compound  space group  system  measured  functional  remark  result
B2Al3P2As3  R3m  -  -  r2SCAN  -  density 3.544 g cm⁻³; average nearest-neighbour interatomic distance 2.197 angstrom; unit-cell parameter a 3.700 angstrom; lattice parameter c 46.17 angstrom; average distance from the B site to its 4 nearest neighbors 2.175 angstrom
W$_3$Mn  Fm$\bar{3}$m, #225  -  -  r2SCAN  -  density 16.66 g cm⁻³; average nearest-neighbour interatomic distance 2.698 angstrom; unit-cell parameter a 6.230 angstrom; average distance from the Mn site to its 8 nearest neighbors 2.698 angstrom
MgO2  Pa-3  -3% uniaxial strain along [001]  unstrained MgO2 (Pa-3): density = 3.3 g/cm³  HSE06  -  density 3.364 g cm⁻³; average nearest-neighbour interatomic distance 1.650 angstrom; smallest first-neighbour distance of magnesium 2.037 angstrom; longest Mg bond length in the first coordination shell 2.090 angstrom; mean transverse strain ε$_{trans}$ 0.742 %
Y$_3$Fe$_2$Cd  P4/mmm, #123  -  -  PBEsol  -  density 6.552 g cm⁻³; average nearest-neighbour interatomic distance 2.949 angstrom; unit-cell parameter a 3.394 angstrom; lattice parameter c 10.80 angstrom; average distance from the Cd site to its 14 nearest neighbors 3.350 angstrom
Pb$_2$Mn$_2$S$_3$Te  Pm, #6  -  -  HSE06  not the ground state  density 5.338 g cm⁻³; average nearest-neighbour interatomic distance 2.550 angstrom; unit-cell parameter a 7.357 angstrom; cell parameter along the b axis 4.243 angstrom; lattice parameter c 7.460 angstrom; angle β between the conventional lattice vectors a and c 92.34 deg
LiCuH  P4/mmm, #123  -  -  r2SCAN  -  density 4.250 g cm⁻³; average nearest-neighbour interatomic distance 1.914 angstrom; unit-cell parameter a 2.599 angstrom; average distance from the Cu site to its 4 nearest neighbors 1.838 angstrom
CrIn4  Im-3m  -  -  r2SCAN  -  density 7.181 g cm⁻³; average nearest-neighbour interatomic distance 2.678 angstrom; unit-cell parameter a 6.184 angstrom; average distance from the In site to its 2 nearest neighbors 2.678 angstrom
NaZnAs  P$\bar{6}$m2, #187  -  -  r2SCAN  -  density 4.004 g cm⁻³; average nearest-neighbour interatomic distance 2.693 angstrom; unit-cell parameter a 4.134 angstrom; lattice parameter c 4.576 angstrom; average distance from the Zn site to its 3 nearest neighbors 2.387 angstrom
Y$_3$ZnCu$_2$  P4/mmm, #123  -  -  r2SCAN  -  density 5.944 g cm⁻³; average nearest-neighbour interatomic distance 3.008 angstrom; unit-cell parameter a 3.490 angstrom; lattice parameter c 10.53 angstrom; average distance from the Zn site to its 8 nearest neighbors 3.072 angstrom
NiPtAs$_2$  P$\bar{3}$m1, #164  -  -  r2SCAN  -  density 10.56 g cm⁻³; average nearest-neighbour interatomic distance 2.497 angstrom; unit-cell parameter a 3.745 angstrom; lattice parameter c 5.225 angstrom; average distance from the As site to its 6 nearest neighbors 2.528 angstrom
WAl$_3$  P4/mmm, #123  -  -  r2SCAN  -  density 7.080 g cm⁻³; average nearest-neighbour interatomic distance 2.744 angstrom; unit-cell parameter a 2.744 angstrom; lattice parameter c 8.251 angstrom; average distance from the W site to its 12 nearest neighbors 2.787 angstrom
AgYAl  P6$_3$/mmc, #194  -  -  r2SCAN  -  density 5.726 g cm⁻³; average nearest-neighbour interatomic distance 2.834 angstrom; unit-cell parameter a 4.600 angstrom; lattice parameter c 7.082 angstrom; average distance from the Ag site to its 3 nearest neighbors 2.656 angstrom
Ce$_3$CoSn  Pm$\bar{3}$m, #221  -  -  PBEsol  -  density 7.732 g cm⁻³; average nearest-neighbour interatomic distance 2.732 angstrom; unit-cell parameter a 5.045 angstrom; average distance from the Ce site to its 2 nearest neighbors 2.523 angstrom
WMoS2Se2  P-6m2  -  -  r2SCAN+D3(BJ)  -  density 7.248 g cm⁻³; average nearest-neighbour interatomic distance 2.464 angstrom; unit-cell parameter a 3.229 angstrom; lattice parameter c 12.73 angstrom; average distance from the Mo site to its 6 nearest neighbors 2.510 angstrom
PbCd$_5$Te$_2$S$_4$  P1, #1  -  -  PBEsol  -  density 5.551 g cm⁻³; average nearest-neighbour interatomic distance 2.586 angstrom; unit-cell parameter a 7.285 angstrom; cell parameter along the b axis 7.561 angstrom; lattice parameter c 8.126 angstrom; mean separation ⟨d⟩ between sulfur and its 4 closest neighbors 2.586 angstrom
Al$_2$Ga$_2$S$_5$Se  C2, #5  -  -  HSE06  -  density 3.959 g cm⁻³; average nearest-neighbour interatomic distance 2.389 angstrom; unit-cell parameter a 10.70 angstrom; cell parameter along the b axis 6.117 angstrom; lattice parameter c 6.670 angstrom; angle β between the conventional lattice vectors a and c 123.7 deg